Relaxed structures from a DFT study of gaseous NbF5(NCMe); name: (acetonitrile)pentafluoroniobium

They can include metastable forms and fragments. An ion may have rearranged or come apart. Learned potentials proposed many of the starting structures.

The neutral form of NbF5(NCMe) (2 C, 5 F, 3 H, 1 N and 1 Nb atoms, singlet), relaxed in ωB97X-D3(BJ):
12
pbc="F F F"
Nb -0.796 1.928 -0.559
F 1.031 2.337 -0.545
F -0.807 2.113 1.305
F -2.414 0.996 -0.431
F -0.578 1.221 -2.278
F -1.452 3.583 -1.012
C 1.022 -2.469 0.719
C 0.475 -1.178 0.329
N 0.047 -0.165 0.025
H 0.815 -3.2 -0.063
H 2.099 -2.377 0.858
H 0.558 -2.79 1.652

The cation of NbF5(NCMe) (2 C, 5 F, 3 H, 1 N and 1 Nb atoms, charge +1, doublet), relaxed in ωB97X-D3(BJ):
12
pbc="F F F"
Nb 0.555 2.115 -0.542
F 1.352 3.675 -0.919
F 1.057 1.922 1.175
F -0.534 0.161 -0.078
F 1.302 1.071 -1.804
F -1.166 2.562 -0.811
C -0.837 -2.171 0.527
C 0.13 -1.078 0.321
N 1.355 -0.944 0.4
H -1.544 -1.888 1.31
H -1.377 -2.357 -0.404
H -0.293 -3.067 0.825

The anion of NbF5(NCMe) (2 C, 5 F, 3 H, 1 N and 1 Nb atoms, charge -1, doublet), relaxed in ωB97X-D3(BJ):
12
pbc="F F F"
Nb 2.009 0.736 0.352
F 0.416 1.886 0.013
F 1.033 -0.16 1.739
F 3.6 -0.382 0.691
F 1.617 -0.235 -1.253
F 3.072 2.283 0.536
C -1.507 -0.527 -0.263
C -2.863 -1.008 -0.515
N -3.93 -1.389 -0.713
H -1.458 0.561 -0.312
H -0.817 -0.929 -1.005
H -1.172 -0.834 0.729

The neutral form of NbF4(NCMe) (2 C, 4 F, 3 H, 1 N and 1 Nb atoms, doublet), relaxed in ωB97X-D3(BJ):
11
pbc="F F F"
Nb -0.78 -1.076 1.856
F -1.52 -1.889 3.405
F 0.991 -0.854 2.467
F -0.68 -2.598 0.745
F -2.107 0.243 1.824
C 0.857 1.257 -2.119
C 0.345 0.587 -0.933
N -0.058 0.061 -0.002
H 1.112 0.511 -2.874
H 1.747 1.831 -1.857
H 0.092 1.927 -2.513

The cation of NbF4(NCMe) (2 C, 4 F, 3 H, 1 N and 1 Nb atoms, charge +1, singlet), relaxed in ωB97X-D3(BJ):
11
pbc="F F F"
Nb -0.423 -1.364 1.762
F -0.726 -2.442 3.181
F 0.493 -0.086 2.653
F 0.498 -2.561 0.769
F -2.152 -1.044 1.344
C 0.482 1.548 -2.001
C 0.198 0.674 -0.881
N -0.025 -0.017 0.004
H -0.202 2.399 -1.971
H 0.344 0.993 -2.931
H 1.514 1.898 -1.927

The anion of NbF4(NCMe) (2 C, 4 F, 3 H, 1 N and 1 Nb atoms, charge -1, singlet), relaxed in ωB97X-D3(BJ):
11
pbc="F F F"
Nb 0.04 -0.368 1.438
F -0.657 -1.188 3.096
F 1.805 -0.589 2.127
F -0.155 -2.114 0.646
F -1.352 0.885 1.81
C -0.124 0.465 -1.945
C 0.168 0.413 -0.482
N 0.921 1.087 0.25
H -0.012 -0.53 -2.383
H 0.532 1.173 -2.462
H -1.165 0.767 -2.094
